Simulation summary

Within SevenNet-l3i5 (machine-learned potential), SrPbHfTiO6 (space group Pmm2) (remark: doubtful: the cell and its end members may not have kept one structure) is found to have an energy of mixing from Pb2HfTiO6 and Sr2HfTiO6 in the P4mm structure of 2.778 meV/atom.